Calculated properties

HISS predicts that N on O's site in amorphous InGaZnO4 of low density (4.75 g/cm³) (at an O site originally bonded to Ga at 1.83 Å, Ga at 1.85 Å, Zn at 1.90 Å) (remark: a learned potential made the glass; not checked against measurements, and a related check on crystals missed; one site in one model) has a reaction energy of filling the O vacancy (negative if favourable) (from ½N2, charge 0 when empty and -1 when filled, Fermi level at the conduction band minimum) of 0.15 eV and a reaction energy of filling the O vacancy (negative if favourable) (from ½N2, charge +2 when empty and -1 when filled, Fermi level at the conduction band minimum) of -1.24 eV. HSE06 hybrid DFT predicts that one F atom replacing one O atom in amorphous In-Ga-Zn oxide (In:Ga:Zn atomic ratio 1:4:1) (mean over 3 sites with 1 In + 2 Ga around the replaced O) (remark: a learned potential made the glass; not checked against measurements) has a reaction energy of filling the O vacancy (negative if favourable) (from ½F2, charge 0 when empty and +1 when filled, Fermi level at the conduction band minimum) of -4.70 eV and a reaction energy of filling the O vacancy (negative if favourable) (from ½F2, charge +2 when empty and +1 when filled, Fermi level at the conduction band minimum) of -4.56 eV.